Calculated properties

crystal & system & theory & remark & result \\
\hline
(101) face of α-cristobalite (SiO2) bearing 4.9 single silanols (≡Si–OH) per square nanometre & reaction O-Ta(NMe2)4* + NH2 → O-Ta(NMe2)3(NMeCH2)* + NH3 (hydrogen abstraction by a radical; following O-H* + Ta(NMe2)5 → O-Ta(NMe2)4* + HNMe2; the grafted Ta is bonded to one O of the surface), 1.63 nm² surface cell & RPBE//r2SCAN+rVV10 & not checked against measurements; depends by tenths of an eV on whether the radical is hydrogen-bonded; depends on whether the radical takes a hydrogen bond & activation energy Ea measured from the adsorbed state -0.02 eV; ETS relative to the separated reactants -0.05 eV; E(TS) − E(adsorbed products) 0.95 eV; overall kinetic barrier (largest E_later − E_earlier over all pairs of states, counting desorption) 0.00 eV \\
β-Si3N4(0001) with 6.0 F and 6.0 NH per nm² & etch step (*N)SiF3 + HF(g) + NH3(g) → *NH + NH3(g) + SiF4(g) (HF breaking the last Si-N back bond, with NH3 as the proton's relay; once the site has reacted with 2 HF), 1.50 nm² cell & HSE06-D3(BJ)//r2SCAN+rVV10 with a ωB97M-V cluster correction & r2SCAN+rVV10 missed its lab check on barriers & barrier height referenced to an intermediate 1.21 eV; barrier height relative to the separated reactants 0.04 eV; E(TS) − E(adsorbed products) 1.53 eV; overall barrier height (greatest energy of any state above any preceding one, desorption steps included) 1.21 eV \\